Computed values

* monoclinic NaZnSO4F (space group C2/c, monoclinic), V_Na× center, 32-atom host supercell: DFT-r2SCAN average outward breathing displacement of the defect's nearest neighbours 0.030 Å, maximum change in position of a host atom 0.228 Å